## AlSc2GaB2N6 [Cm]
rSCAN results
remark: doubtful: it includes the strain energy of another functional's geometry
energy of mixing from GaAl3B2N6 and GaSc3B2N6 in the Cm structure: -62.18 meV/atom